Simulation summary

Formula & Symmetry & System & Method & Remark & Result \\
\hline
diamond cubic Si & Fd-3m & N on Si's site next to a vacancy of Si, charge 0, spin 1/2, about Cs symmetry, nucleus: Si with 4 Si at 2.35 to 2.36 Å, 5.88 Å from the atom with the most spin & DD-PBE0 on HSE06 geometries & - & local spin population from Voronoi analysis 0.015 electrons \\
beta-Si$_{3}$N$_{4}$ & - & Fe-for-Si substitution (FeSi), charge -2, spin 2, about Cs symmetry, nucleus: Si with 4 N at 1.65 to 1.75 Å, 3.08 Å from the atom with the most spin & DD-PBE0 on HSE06 geometries & - & local spin population from Voronoi analysis 0.011 electrons \\
4H-SiC & P63mc & N on C's site next to O on C's site, 4H polytype, charge 0, spin 1/2, on the hexagonal site of C and the quasi-cubic site of C, about Cs symmetry, nucleus: Si with 4 C at 1.87 to 1.90 Å, 3.1 Å from the atom with the most spin, mean of 2 alike & DD-PBE0 on HSE06 geometries & this charge is never the stable one & local spin population from Voronoi analysis 0.011 electrons \\
ordered Hf$_{0.5}$Zr$_{0.5}$O$_{2}$ & Pc & Cu-for-Hf substitution (CuHf), polar orthorhombic phase, Hf and Zr in alternate (001) planes, charge +1, spin 2, about C1 symmetry, nucleus: Cu with 6 O at 1.94 to 2.22 Å, part of the defect and with the most spin & DFT-HSE06 & this charge is never the stable one; a lower, rearranged state exists & local spin population from Voronoi analysis 1.015 electrons; atomic s spin population ρ$_{s}$ (PAW sphere) -0.012 electrons; p contribution to the site's PAW-sphere spin magnetisation -0.010 electrons; integrated d spin density inside the atomic PAW sphere 1.043 electrons \\
monoclinic HfO$_{2}$ & - & Si-for-Hf substitution (SiHf), charge -1, spin 1/2, about C1 symmetry, nucleus: Hf with 7 O at 2.03 to 2.24 Å, 3.46 Å from the atom with the most spin & PBEsol on HSE06 geometries & - & local spin population from Voronoi analysis 0.011 electrons \\
α-quartz SiO$_{2}$ & P3$_{2}$21 & C-for-Si substitution neighboring a P-for-Si substitution (CSi–PSi), charge 0, spin 1/2, about C1 symmetry, nucleus: P with 4 O at 1.45 to 1.58 Å, part of the defect, 4.01 Å from the atom with the most spin & DD-PBE0 on HSE06 geometries & this charge is never the stable one & local spin population from Voronoi analysis 0.000 electrons \\
cubic GaAs & - & N-for-As substitution neighboring a Ga vacancy (NAs–VGa), charge -1, spin 1, about Cs symmetry, nucleus: Ga with 4 As at 2.46 to 2.49 Å, 4.5 Å from the atom with the most spin, mean of 2 alike & DD-PBE0 on HSE06 geometries & - & local spin population from Voronoi analysis 0.034 electrons \\
zinc-blende Si$_{0.5}$Ge$_{0.5}$ & F$\bar{4}$3m & Ge vacancy neighboring F in an interstitial position (V$_{\mathrm{Ge}}$–F$_{\mathrm{i}}$), an ordered alloy, charge -1, spin 1, about Cs symmetry, nucleus: Si with 1 F at 1.63 Å and 3 Si at 2.34 Å, part of the defect, 4.12 Å from the atom with the most spin & DFT-HSE06 & - & local spin population from Voronoi analysis 0.001 electrons; p contribution to the site's PAW-sphere spin magnetisation 0.001 electrons \\
hexagonal La$_{2}$O$_{3}$ & P$\bar{3}$m1 & N-for-O substitution neighboring a La vacancy (NO–VLa), charge +1, spin 1/2, on the O site with 4 La at a mean 2.39 Å, about C1 symmetry, nucleus: La with 7 O at 2.30 to 2.78 Å, 3.73 Å from the atom with the most spin & DFT-HSE06 & - & local spin population from Voronoi analysis 0.006 electrons; p contribution to the site's PAW-sphere spin magnetisation 0.001 electrons; integrated d spin density inside the atomic PAW sphere 0.003 electrons; N$_{f}$↑ − N$_{f}$↓ in the atom's PAW sphere 0.001 electrons \\
Si2N2O & Cmc21 & C on N's site next to a vacancy of O, charge 0, spin 1/2, about C1 symmetry, nucleus: Si with 1 O at 1.63 Å, 2 N at 1.72 to 1.73 Å and 1 C at 1.81 Å, 1.81 Å from the atom with the most spin & r2SCAN on HSE06 geometries & - & local spin population from Voronoi analysis 0.014 electrons \\